one W atom on free-standing pristine monolayer 1H-WSe2, at 4% biaxial tension was studied in r²SCAN+rVV10 (remark: this method missed its lab check), where its E_ads at the most favorable site, referenced to the isolated atom, positive for binding equals 5.13 eV and its ΔE at the most stable site vs. bulk W equals 3.23 eV.

Within r2SCAN, Zn at the Ru(0001)/β-Si₃N₄(0001) coincidence interface (lowest-energy site, one solute atom per 1.58 nm², 25:3 surface unit cell match, twist angle 30°, Si₃N₄ strain 2.6% and 2.6%) (remark: an idealized interface, with no sites tried inside the Si3N4) is found to have a distance between the zinc solute and its closest ruthenium neighbor of 2.61 Å, a distance between the zinc solute and its closest nitrogen neighbor of 3.09 Å, a Bader partial charge of the Zn impurity atom of 0.38 e and a Voronoi cell volume of the Zn solute of 15.5 Å3.

Within PBE0-D3(BJ), gaseous GaH2(NHtBu) is found to have a permanent dipole moment of 1.03 D, a highest occupied molecular orbital (HOMO) energy of -6.75 eV, a calculated HOMO–LUMO gap of 5.96 eV, a zero-point energy (ZPE) of 399.1 kJ/mol, a standard molar entropy S°_m(298 K) of 379 J/(mol K) and a harmonic frequency of the strongest IR band of 2002 cm^-1.

The band of the antisymmetric deformation of SnH3 bonded to Ge (2 modes per cell) at the reacting site after the step SnH4(g) → SnH3* + H* (at the two atoms of one dimer (bare Ge and bare Ge)) on Si(001)-(2×1):H surface (termination intact outside the sites involved) (2.4 nm² surface cell) was studied in rev-vdW-DF2 (remark: the product may have lower forms), where its intensity-weighted mean harmonic frequency equals 685 cm^-1.